Calculated properties

According to r²SCAN, C$_2$O$_6$RbTl [C2/c, #15] has a d$_{NN}$(C–O) of 1.28 Å, a d$_{NN}$(Tl–O) of 2.22 Å and a d$_{NN}$(Rb–O) of 2.85 Å.
At the r²SCAN level, Y3Al4Si6 [P-3m1] shows a shortest Si–Si distance of 2.39 Å, a d$_{NN}$(Al–Si) of 2.48 Å and a d$_{NN}$(Y–Si) of 2.95 Å.
According to r²SCAN, NiSi$_2$Sm$_3$ [Pnma, #62] has a d$_{NN}$(Ni–Si) of 2.46 Å and a d$_{NN}$(Sm–Ni) of 2.86 Å.
According to r2SCAN+rVV10, Br$_6$KNpSn [P-31c, #163] has a d$_{NN}$(Np–Br) of 2.90 Å, a d$_{NN}$(Sn–Br) of 2.97 Å and a d$_{NN}$(K–Br) of 3.25 Å.
According to r2SCAN+rVV10, Co$_2$Se$_3$Ta [P2$_1$/m, #11] has a d$_{NN}$(Co–Se) of 2.40 Å and a d$_{NN}$(Ta–Se) of 2.51 Å.
According to r2SCAN+rVV10, Cl$_5$CsMgTl$_2$ [Immm, #71] has a d$_{NN}$(Mg–Cl) of 2.45 Å, a d$_{NN}$(Tl–Cl) of 3.12 Å and a d$_{NN}$(Cs–Cl) of 3.62 Å.
According to r²SCAN, InPtRuSc [F-43m, #216] has a d$_{NN}$(Ru–In) of 2.79 Å, a d$_{NN}$(Sc–Pt) of 2.79 Å and a d$_{NN}$(Sc–Ru) of 2.79 Å.
According to r²SCAN, K2BaPu3O12 [P-1] has a d$_{NN}$(Pu–O) of 1.80 Å, a d$_{NN}$(K–O) of 2.72 Å and a d$_{NN}$(Ba–O) of 2.87 Å.
According to r²SCAN, Rb2NaCeF8 [I-4m2] has a d$_{NN}$(Ce–F) of 2.27 Å, a d$_{NN}$(Na–F) of 2.58 Å and a d$_{NN}$(Rb–F) of 2.76 Å.
At the r²SCAN level, MoIrP [Pnma] shows a d$_{NN}$(Ir–P) of 2.26 Å and a d$_{NN}$(Mo–P) of 2.30 Å.
At the r²SCAN level, Al$_2$GaMg$_6$ [C2/c, #15] shows a shortest Al–Al distance of 2.69 Å and a d$_{NN}$(Mg–Ga) of 2.75 Å.
At the r2SCAN+U level, beta-lithium hexafluorovanadate(III) shows a d$_{NN}$(Li–F) of 1.83 Å and a d$_{NN}$(V–F) of 1.91 Å.
According to r²SCAN, monoclinic NaPbO(AsO4) [#15] has a d$_{NN}$(As–O) of 1.69 Å, a d$_{NN}$(Pb–O) of 2.04 Å and a d$_{NN}$(Na–O) of 2.25 Å.
According to r2SCAN+rVV10, AuBr$_2$Cl$_4$CuRb$_2$ [I4/mmm, #139] has a d$_{NN}$(Cu–Br) of 2.33 Å, a d$_{NN}$(Au–Cl) of 2.37 Å and a d$_{NN}$(Rb–Br) of 3.54 Å.
According to r²SCAN, ScZnAl2 [P4/mmm] has a d$_{NN}$(Sc–Al) of 2.87 Å and a d$_{NN}$(Zn–Al) of 2.87 Å.
At the r²SCAN level, AgBa$_3$In$_2$Sr$_3$ [P-62m, #189] shows a d$_{NN}$(Ba–Ag) of 3.38 Å, a d$_{NN}$(Ba–In) of 3.69 Å and a d$_{NN}$(Sr–In) of 3.73 Å.
According to r²SCAN, Hg3CdF8 [Pm-3m] has a d$_{NN}$(Cd–F) of 2.35 Å and a d$_{NN}$(Hg–F) of 2.40 Å.
At the r2SCAN+rVV10 level, C6H6NBr [P21/m] shows a d$_{NN}$(C–H) of 1.08 Å, a d$_{NN}$(C–N) of 1.31 Å, a shortest C–C distance of 1.39 Å and a d$_{NN}$(C–Br) of 1.93 Å.
At the r²SCAN level, Hf$_5$In$_5$Ti$_2$ [C2/m, #12] shows a d$_{NN}$(Ti–In) of 2.88 Å, a d$_{NN}$(Hf–Ti) of 2.97 Å and a d$_{NN}$(Hf–In) of 3.05 Å.
According to r2SCAN+U+rVV10, Br$_8$CrNa$_3$Tl$_3$ [C2/m, #12] has a d$_{NN}$(Cr–Br) of 2.59 Å, a d$_{NN}$(Na–Br) of 2.92 Å and a d$_{NN}$(Tl–Br) of 3.26 Å.
According to r2SCAN+rVV10, I$_2$K$_8$O$_3$ [C2/m, #12] has a d$_{NN}$(K–O) of 2.55 Å and a d$_{NN}$(K–I) of 3.46 Å.
According to r²SCAN, Ir$_2$Pd$_3$Ti$_4$ [C2/m, #12] has a d$_{NN}$(Ti–Pd) of 2.55 Å and a d$_{NN}$(Ti–Ir) of 2.60 Å.
At the r2SCAN+rVV10 level, C$_9$H$_6$Cl$_3$NO [P2$_1$/c, #14] shows a d$_{NN}$(C–H) of 1.08 Å, a d$_{NN}$(C–O) of 1.21 Å, a d$_{NN}$(C–N) of 1.37 Å, a shortest C–C distance of 1.38 Å and a d$_{NN}$(C–Cl) of 1.77 Å.
According to r²SCAN, AgAuHf$_2$ [P4mm, #99] has a d$_{NN}$(Hf–Au) of 2.86 Å and a d$_{NN}$(Hf–Ag) of 2.89 Å.